Ti3PdAl2 [Cmmm], (100) surface, 3.8 Å film
functional: DFT (PBEsol)
surface energy: 2.0 J/m2

NiCoTe4 [#12]
functional: DFT (PBEsol)
density of states within about 0.2 eV of the Fermi level: 0.478 states/eV per atom

ZnAu5Pd2 [#55], Pt_Au (site 3 of 3), sublattice concentration 1/20
functional: r2SCAN+rVV10
density of states within about 0.4 eV of the Fermi level: 0.292 states/eV per atom

Nb2Mo2S3Se5 [Cm], sheet, 2 layers
functional: r2SCAN+D3(BJ)
cleavage energy: 0.5 J/m2